Computed values

When a Zn atom (bonded to 5 O at 1.97 to 2.29 Å) in InGaZnO$_{4}$ with an amorphous structure (quenched sample no. 4, free of defects) is calculated with HSE06 on r2SCAN geometries (remark: such values missed their lab check; a learned potential made the glass), the nuclear quadrupole coupling constant C_Q of ⁶⁷Zn is -24.5 MHz.
We ran r2SCAN+rVV10 on the reaction O-[C5H13O2Si]* + MoO2Cl2 → O-MoO2Cl* + [C5H13O2Si]Cl at a full inhibitor layer of trimethoxy(propyl)silane (bound by Si(nPr)(OMe)3 + H* → SiC5H13O2* + CH4O; 0.7 per nm²) on SiOCH model surface of methylated a-SiO$_{2}$ (2.8 Si-CH$_{3}$/nm², 1.4 OH/nm²) (1.45 nm² supercell) (remark: one patch of a glass that a learned potential made; the slab may have a lower form) and found that its QTAIM charge of the reacting O atom at the transition state is -1.58 e, its QTAIM charge of the reacting Si atom at the transition state is 3.12 e, its QTAIM charge of the reacting Mo atom at the transition state is 2.57 e and its QTAIM charge of the reacting Cl atom at the transition state is -0.68 e.